Within RPBE, As diffusion along the Σ11 (113)[1-10] symmetric tilt grain boundary in fcc Ir (remark: the same calculation in r2SCAN missed its lab check) is found to have a migration barrier of the pair of substitutional As and a vacancy on Ir sites (along [1-10]) of 1.68 eV.